[SCC-DFTB+LJ (tight binding)] C8H6S2 [P21/c] (remark: doubtful): electron effective mass m* = 7.61 mₑ
[WC] PtIrGeSi [Pm]: electronic DOS in a window of about ±0.2 eV centered on the Fermi energy = 0.155 states/eV per atom
[r2SCAN] C9H7As3 [P-1]: m_h* (harmonic average over directions) = 1.726 mₑ
[HSE06] V2Se3Te [R3m]: calculated E_g = 0.0 eV
[r2SCAN] Ba5SnS6 [C2/m], (100) in-plane biaxial strain of +3%: volume = 33 Å3/atom
[rMS-RPBEl] PbTi2SiO6 [Fm-3m], pressure: 8 GPa: volume = 12 Å3/atom
[OFR2] Au2Ge [Fm-3m]: calculated E_g = 0.0 eV
[SCAN0] Cd4ZnSe5 [I-4], (001) in-plane biaxial strain of -1.2%: calculated minimum direct band gap = 2.407 eV
[PBEsol] DyAgCu4 [F-43m]: volume = 14 Å3/atom
[PET-OMAD-S (machine-learned potential)] Pt3HgIn2 [P4/mmm]: volume = 17 Å3/atom
[PET-OMat-S (machine-learned potential)] PtAu2AgIn2 [R3m]: volume = 22 Å3/atom
[PBEsol] Pb2ZrTiO6 [Fm-3m]: volume = 13 Å3/atom
[HSE06] Ge2S3Se, free-standing 2D crystal: VBM depth below vacuum = 6.4 eV
[PET-OMat-S (machine-learned potential)] TiNbGaC [P-6m2]: min. optical phonon freq. at Γ (imag. as negative) = 84.76 cm-1
[PBEsol] WTi2Si2C5 [R3m]: electronic DOS in a window of about ±0.2 eV centered on the Fermi energy = 0.332 states/eV per atom
[HSE06] KP6 [Pm-3m] (remark: without LO-TO splitting): highest Γ-point phonon frequency = 681 cm-1